Calculated properties

| compound | space group | functional | ρ_calc [g cm⁻³] | cohesive energy of the solid [eV per atom] | density of states at the Fermi energy [per eV per atom] |
|---|---|---|---|---|---|
| RuIrO3 | Pm | r²SCAN | 10.21 | 5.28 | 0.455 |